LDA predicts that ThFe$_{2}$Si$_{2}$ [No. 139] (uniaxially strained by -2.4% along [100]) has a DOS near E$_{F}$ (about ±0.2 eV) of 0.631 states/eV per atom.
r²SCAN predicts that Nb$_{16}$CuPt [No. 65] (+2.4% biaxial strain in (010), no Poisson relaxation) has a computed E$_{gap}$ of 0.00 eV.
MACE-MPA-0 (machine-learned potential) predicts that Hf$_{3}$Fe [No. 62] has a cell volume per atom of 19.5 Å³/atom.
r²SCAN+D3(BJ) gives AsS$_{2}$ [No. 164] a unit-cell parameter a of 3.429 Å, a lattice constant c of 5.876 Å, a theoretical density of 3.860 g/cm^3 and a mean nearest-neighbor separation of 2.454 Å.